According to r2SCAN+rVV10, an unsupported (100) nanosheet comprising 8 cationic layers of t-HfO2 (P42/nmc) (Miller indices referred to a 3.6 × 3.6 × 5.2 Å cell, 3 HCl adsorbed per 37 Å² surface cell on each side) (remark: not checked against measurements; some molecules are loosely bound and turn easily; sensitive to the arrangement of H) has an absolute vacuum-level difference between the two surfaces of 0.00 eV.
At the r2SCAN on r2SCAN+rVV10 geometries level, a freestanding (-111)-oriented monoclinic ZrO2 (P21/c) thin film with a thickness of 5 cation layers (H2O coverage of 3 per 44 Å² on each side) (remark: not checked against measurements; sensitive to the arrangement of H) shows an absolute vacuum-level difference between the two surfaces of 0.00 eV.